DFT results

| Crystal | Space group | Case | Method | Remark | Result | expt. |
|---|---|---|---|---|---|---|
| cubic SrCl₂ | - | - | r²SCAN | - | density 3.08 g/cm³; energy above competing phases -270 meV/atom; cohesive energy 4.32 eV/atom | density 3.052 g/cm³ (fluorite, 300 K, X-ray), cohesive energy 4.23 eV per atom (heats of formation) |
| HgNi2S2 | I4/mmm | (001) surface, no spin | GGA-PBE | - | surface energy 0.0 J/m2 | - |
| H–Si(CH2)–Si–F dimers at +0.5% strain | - | - | GGA-PBE | - | strain and crowding energy 1.26 eV per dimer; ionisation energy 5.17 eV | - |
| La2CdSe4 | I-42d | - | r2SCAN+rVV10 | - | volume 26 Å³/atom | - |
| Hf₄NaP₅(312̄) | C2/m | - | r²SCAN | - | work function 3.8 eV | - |
| AlAu₂Sc | Fm3̄m | - | r2SCAN+rVV10 | - | volume 17 Å³/atom | - |
| LiGaSi2N4 | Pm | (101) surface | r²SCAN | may be polar | surface energy 2.1 J/m2 | - |
| CrB-type PtZr | - | - | r²SCAN | - | density 12.42 g/cm³; energy above competing phases -136 meV/atom; cohesive energy 6.89 eV/atom; states at Fermi level 0.38 per eV per atom | - |